Simulation summary

* C11b MoSi2 with Cl substituted on Mo sites at the (114)[1-10] symmetric tilt grain boundary, area per solute atom of 0.81 nm²: RPBE (remark: not checked against measurements; the solute relaxes over 1 Å off that site) segregation energy from a substitutional site in bulk MoSi2 (negative if bound) (most stable site) -2.09 eV